Bis(ethylcyclopentadienyl)ruthenium adsorbed on a full inhibitor layer of benzotriazole (bound by benzotriazole + OH* → C6H4N3* + H2O; 2.1 per nm²) on a-SiO₂ (4.1 OH/nm²) (lateral cell area 1.45 nm², under 10 Pa of gas) was studied in transition-state theory on rev-vdW-DF2//r²SCAN+rVV10 (remark: not checked against measurements; one patch of a glass that a learned potential made; the slab has a lower form; with estimated vibrations), where its lg θ_eq for molecular adsorption at 250 °C, with no reactions considered equals -6.0.